Simulation summary

| Crystal | Space group | Case | Theory | Magnetic moment [μB per atom] | lab value |
|---|---|---|---|---|---|
| B2 CoFe | Pm3̄m | - | DFT-PBEsol | 2.25 | saturation moment per atom 2.5 μB (0 K) |
| Co4Pt | Immm | on the lattice of Co4Ni | DFT (r2SCAN) | 1.51 | - |